Crystal; Symmetry; Theory; Crystal density [g cm⁻³]; Energy relative to competing phases [meV/atom]
orthorhombic PrAsTe; Pnma; r2SCAN+rVV10; 6.89; -75